Compound & Symmetry & Theory & Remark & Result \\
\hline
YMnGeO5 & P-1 & r2SCAN+U & - & me* at 8° from c 1.2 m0; me* at 23° from the (010) plane normal 9.9 m0 \\
BiCO3 & R-3m & r2SCAN+rVV10 & - & average Bader volume per Bi atom 22.7 Å3; average Bader volume per C atom 3.1 Å3; average Bader volume per O atom 13.6 Å3 \\
Ag3 Li17 Sn6 & P31m, #157 & r²SCAN & - & product of resistivity and electron mean free path along the least favourable axis 44.3 ×10⁻¹⁶ Ω m² \\
Cs1 Na1 O4 Os1 & I-4, #82 & r²SCAN & - & E_above_hull 87 meV/atom; E_coh 4.49 eV/atom; crystal density 4.17 g/cm³; ΔHf (incl. SOC) -1.461 eV/atom \\
Sr5PtAg2 & C2/c & r²SCAN & - & product of resistivity and electron mean free path along the least favourable axis 43.6 ×10⁻¹⁶ Ω m² \\
C13H11CdCl2NO5 & P21 & r2SCAN+rVV10 & - & splitting of the top two valence bands 0.00 eV \\
Co4 In1 Nb1 & F-43m, #216 & r²SCAN & - & volume per atom 13.3 Å³/atom \\
In2 Pd9 Ti1 & P4/mmm, #123 & r²SCAN & - & imaginary part of the interband dielectric function at 3 eV 16; imaginary part of the interband dielectric function at 5 eV 5.4 \\
H1 Mn1 O7 P2 & P2_1/c, #14 & r2SCAN+U & - & Curie–Weiss temperature 5.7 K \\
Li2Ca3Br8 & Cmce & r2SCAN+rVV10 & - & Li–Br nearest-neighbor distance 2.51 Å; Ca–Br nearest-neighbor distance 2.83 Å \\
C10H12N2O8S2 & P-1, #2 & r2SCAN+rVV10 & - & principal component of the electric field gradient at the nitrogen site 1.93 ×10²¹ V/m²; electric field gradient asymmetry η at the nitrogen nucleus 0.37; abs(CQ) for N 0.956 MHz; highest N NQR frequency 0.805 MHz; principal component of the electric field gradient at the sulfur site 7.52 ×10²¹ V/m²; electric field gradient asymmetry η at the sulfur nucleus 0.22 \\
Ag1 Ru1 Sc2 & P4/mmm, #123 & r²SCAN & - & E_form -0.52 eV/atom \\
In1 Pt2 Sc2 & Immm, #71 & r²SCAN & metallic, and in good metals electrons carry most of the heat & K/μ 3.15; longitudinal sound velocity vL 4.23 km s⁻¹; transverse acoustic velocity 2.00 km s⁻¹; Debye-averaged speed of sound 2.25 km s⁻¹; Debye temp. 250 K; minimal lattice thermal conductivity (k_min) 0.64 W/m·K \\
Co1 Ir1 Mn2 & I-4m2, #119 & r²SCAN & - & unscreened plasma frequency 4.16 eV; rms Fermi velocity ⟨v_F²⟩^(1/2) 3.54 ×10⁵ m/s; resistivity–mean free path product (ρλ) 11.7 ×10⁻¹⁶ Ω m²; smallest principal plasma frequency 4.06 eV; largest principal plasma frequency 4.36 eV; resistivity × MFP along the best axis 11.3 ×10⁻¹⁶ Ω m² \\
ordered Ta0.5Nb0.5Fe & Fm-3m, #225 & r²SCAN & - & imaginary part of the interband dielectric function at 3 eV 21; imaginary part of the interband dielectric function at 5 eV 14 \\
Y1 Zn8 Zr3 & P3m1, #156 & r²SCAN & - & per-atom electron population of the occupied Y(4d) states 2.8; band center ε_4d − EF of occupied Y states -1.78 eV; per-atom electron population of the occupied Zr(4d) states 3.5; band center ε_4d − EF of occupied Zr states -1.48 eV; per-atom electron population of the occupied Zn(3d) states 9.9; band center ε_3d − EF of occupied Zn states -7.29 eV \\
LaMn2Al9 & P6/mmm & r²SCAN & - & average Bader volume per La atom 25.5 Å3; average Bader volume per Mn atom 33.0 Å3; average Bader volume per Al atom 13.7 Å3 \\
F5 Rb1 Tc1 & C2/c, #15 & r²SCAN & - & computed minimum direct band gap 1.88 eV \\
La7 N2 Sn3 & Cmmm, #65 & r²SCAN & - & density of electronic states at εF 0.56 per eV per atom \\
Lu5 Si3 & P6_3/mcm, #193 & r²SCAN & - & E_form -0.76 eV/atom \\
Ba5 I1 Te4 & Immm, #71 & r2SCAN+rVV10 & - & average Bader volume per Ba atom 30.2 Å3; average Bader volume per Te atom 55.9 Å3; average Bader volume per I atom 52.7 Å3 \\
Co1 F3 & C2/c, #15 & r2SCAN+U & - & mean atomic spin moment of cobalt including its induced spin density 4 μB \\
(NH3OH)2TiF6·2H2O & P2_1/c, #14 & r2SCAN+U+rVV10 & - & E_form -1.49 eV/atom \\
Ca2 Mn1 P3 Pd7 & I-4m2, #119 & r²SCAN & - & volume per atom 16.8 Å³/atom \\
Cs3 Na1 Te6 Th2 & C2/m, #12 & r2SCAN+rVV10 & - & E_above_hull 15 meV/atom; E_coh 4.02 eV/atom; crystal density 5.47 g/cm³; ΔHf (incl. SOC) -1.420 eV/atom \\
Ag3 K3 P2 & R-3m, #166 & r2SCAN+rVV10 shifted to the HSE06 gap & - & computed excess of the optical onset over the energy gap 0.02 eV; lowest photon energy with direct absorption coefficient α_dir ≥ 10 μm⁻¹ 2.25 eV; direct-transition absorption coefficient α(589 nm) 6.9 per μm; ideal PCE at 0.5 μm absorber thickness (direct transitions only) 27.8 % \\
At1 F1 Ra1 & P4/nmm, #129 & r2SCAN+rVV10 & - & hole effective mass in the ab plane 1.1 m0; mh* (∥ c) 29 m0 \\
La2ZnGa & Fm-3m & r²SCAN & - & E_form -0.49 eV/atom \\
Al1 C2 Cr4 Ge1 & P-6m2, #187 & r²SCAN & - & B0 164 GPa \\
Ba4 Mn1 O8 Ta1 & Cmmm, #65 & r2SCAN+U shifted to the HSE06 gap & - & lowest photon energy with direct absorption coefficient α_dir ≥ 1 μm⁻¹ 3.16 eV; computed excess of the optical onset over the energy gap 0.49 eV; lowest photon energy with direct absorption coefficient α_dir ≥ 10 μm⁻¹ 4.56 eV; direct-transition absorption coefficient α(589 nm) 0.00 per μm; ideal PCE at 0.5 μm absorber thickness (direct transitions only) 2.5 % \\
C17H12F12N12 & I-4, #82 & r2SCAN+rVV10 shifted to the HSE06 gap & - & lowest photon energy with direct absorption coefficient α_dir ≥ 1 μm⁻¹ 6.30 eV; computed excess of the optical onset over the energy gap 0.02 eV; lowest photon energy with direct absorption coefficient α_dir ≥ 10 μm⁻¹ 6.39 eV; direct-transition absorption coefficient α(589 nm) 0.00 per μm; ideal PCE at 0.5 μm absorber thickness (direct transitions only) 0.0 % \\
Cs5 Re3 S7 & Cm, #8 & r2SCAN+rVV10 & - & mean Bader charge on cesium atoms 0.79 e; mean Bader charge on rhenium atoms 1.00 e; mean Bader charge on sulfur atoms -0.99 e \\